r²SCAN+rVV10 predicts that C18H14BrN3O2 (#2) has a calculated band-gap energy of 1.75 eV.

hybrid DFT (HSE06) gives C3H7N2NaO5 (#19) a calculated band-gap energy of 5.40 eV.

hybrid DFT (HSE06) predicts that AcMgIO6 (#149) has a calculated band-gap energy of 4.56 eV.

hybrid DFT (HSE06) predicts that RbAg2Pb2F7 (#71) has a calculated band-gap energy of 2.77 eV.

DFT (r2SCAN) predicts that MnCoRhAl (#216) has a calculated band-gap energy of 0.00 eV.

hybrid DFT (HSE06) predicts that Pb(SeO3)2 (#14) has a calculated band-gap energy of 2.69 eV.

hybrid DFT (HSE06) predicts that MnAlGeO5 (#58) has a calculated band-gap energy of 3.74 eV.

hybrid DFT (HSE06) predicts that AuAlSe2 (P21/m) has a calculated band-gap energy of 0.00 eV.

hybrid DFT (HSE06) predicts that beta-plutonium sesquioxide has a calculated band-gap energy of 2.17 eV.

hybrid DFT (HSE06) gives NbIrSi (#62) a calculated band-gap energy of 0.00 eV.

hybrid DFT (HSE06) predicts that HgBeTe2 (#122) has a calculated band-gap energy of 1.91 eV.

r²SCAN+rVV10 predicts that Ba5InBr5 (#12) has a calculated band-gap energy of 0.00 eV.

hybrid DFT (HSE06) gives KVO2F2 (#11) a calculated band-gap energy of 3.54 eV.

hybrid DFT (HSE06) predicts that HfNbO4 (#65) has a calculated band-gap energy of 1.51 eV.

hybrid DFT (HSE06) predicts that Ca2MgSbO6 (P21/c) has a calculated band-gap energy of 0.29 eV.

DFT (r2SCAN) predicts that VPd2Ag (P4/mmm) has a calculated band-gap energy of 0.00 eV.